Calculated properties

Cu1 Ir1 Rh1 Si1 in F-43m, No. 216, neutral Ir vacancy defect, 32-atom cell, from the pure elements; OFR2 (remark: doubtful: it includes the strain energy of another functional's geometry); defect formation energy: 0.94 eV